Formula  Symmetry  Functional  Volume per atom [Å^3/atom]
Hg2CuBS4  C2, no. 5  PET-MAD-S 1.6+D3(BJ) (machine-learned potential)  19
BiMnO3 (bismuth manganese trioxide)  Pnma, no. 62  GGA-PBEsol  12
FeIn2S4 (iron thioindate)  I-42m, no. 121  PET-OMat-S (machine-learned potential)  25
V2BiYO8  I-4m2, no. 119  GGA-PBEsol  14
ZnSr2SeO6  Fm-3m, no. 225  GGA-PBEsol  12
AuCuCs2Cl2Br4  I4/mmm, no. 139  r2SCAN+D3(BJ)+SOC  31
Ba3SrV2O8  Amm2  r²SCAN  15
RhTaO4  P2/c  r²SCAN  11
SnLa3Sb2  Immm, no. 71  r²SCAN  35
TiRbKBrCl5  Imm2, no. 44  HSE  29
Al3PtIrMo3  P3, no. 143  HSE  15
Al2Cu3Y2  C2/m, no. 12  HSE  19
NbTa2CaO8  Cm, no. 8  r²SCAN  14
Ga4Se4TeS  Pmm2, no. 25  HSE  29
Al2W2MoTa3  I4mm, no. 107  HSE  16
Ta3Zr5C4  Cm, no. 8  HSE12s  16